Computed values

Formula & System & Method & Remark & Molecular desorption activation energy from the local Arrhenius slope at 250 °C [eV] & Base-10 logarithm of the Arrhenius A factor for non-dissociative desorption in s⁻¹ at 250 °C & log10 of the rate coefficient for molecular desorption in s⁻¹ at 150 °C & log10 of the rate coefficient for molecular desorption in s⁻¹ at 250 °C \\
\hline
a-SiO$_2$ slab with 4.1 surface OH per nm² & (cyclopentadienyl)tris(dimethylamido)hafnium adsorbed on a full inhibitor layer of methanesulfonic acid (bound by MeSO3H + OH* → CH3SO3* + H2O; 3.4 per nm²), less one molecule per cell,, supercell area of 1.45 nm² & transition-state theory on r2SCAN+rVV10 & not checked against measurements; one patch of a glass that a learned potential made; the slab has a lower form; with estimated vibrations & 0.64 & 19.1 & 11.4 & 12.9 \\